First-principles data

Calculations on the sublimation reaction 2 CdBr$_2$(s) → Cd$_2$Br$_4$(g) (layered structure, space group R-3m, 1 formula unit per primitive cell) with rev-vdW-DF2 (remark: this method missed its lab check on differences between like compounds; the volume may be wrong, to judge by measurements) yield a zero-point energy change on sublimation of -2.2 kJ mol⁻¹.